DFT results

At the RPBE on r²SCAN geometries level, a Ru-on-Si substitution in Pd<sub>2</sub>Si (P-62m) (most stable of the symmetry-inequivalent sites) shows a magnetic moment on the Ru atom of 1.11 Bohr magnetons.